r²SCAN+rVV10 run on C on S's site in free-standing monolayer MoSSe (Janus 2H) finished: lowest-energy charge state for a mid-gap Fermi level = 0.00 e
dielectric-dependent range-separated hybrid r²SCAN run on Pt substituting for N in free-standing single-layer h-BN finished: lowest-energy charge state for a mid-gap Fermi level = 0.00 e, highest stable charge state = 1 e, stable charge state, min. = -1 e
HSE06 run on O_Te point defect in suspended monolayer 2H-WTe2 finished: lowest-energy charge state for a mid-gap Fermi level = 0.00 e, only stable charge state = 0.00 e
r²SCAN+rVV10 run on free-standing 1T-HfSe2 monolayer with Mo at the Hf site finished: lowest-energy charge state for a mid-gap Fermi level = -1 e
HSE06 run on Re_W point defect in suspended monolayer WSi2N4 finished: lowest-energy charge state for a mid-gap Fermi level = 1 e, highest stable charge state = 1 e, stable charge state, min. = 0.00 e
dielectric-dependent range-separated hybrid r²SCAN run on single W atom adsorbed on a suspended 2H-MoTe2 monolayer (remark: a charge is only barely stable) finished: lowest-energy charge state for a mid-gap Fermi level = 0.00 e, highest stable charge state = 1 e, stable charge state, min. = -1 e
HSE06 run on single Cu atom adsorbed on suspended single-layer black phosphorus finished: lowest-energy charge state for a mid-gap Fermi level = 1 e, highest stable charge state = 1 e, stable charge state, min. = -1 e
rev-vdW-DF2 run on single S atom adsorbed on a suspended 2H-WS2 monolayer finished: lowest-energy charge state for a mid-gap Fermi level = 0.00 e